Computed values

Mo(110) with an ordered (2×1) O adlayer in triply coordinated sites at θ = 1/2, reaction Ti(NMe2)4 → Ti(NMe2)3* + NMe2* (dissociative adsorption), slab model with a 1.12 nm² lateral cell
functional: r²SCAN+rVV10
q_B(reacting Mo, TS): 0.69 e
q_B(reacting O, TS): -1.20 e
q_B(reacting Ti, TS): 2.13 e
q_B(reacting N, TS): -1.18 e

bare W(110), reaction MoCl5 → MoCl4* + Cl* at a full inhibitor layer of trimethylamine (bound by NMe3 → C3H8N* + ½ H2; 3.4 per nm²), less one molecule per cell,, 1.48 nm² cell
functional: r²SCAN+rVV10
remark: an unconfirmed saddle
QTAIM charge of the reacting Mo atom at the transition state: 0.99 e
QTAIM charge of the reacting Cl atom at the transition state: -0.65 e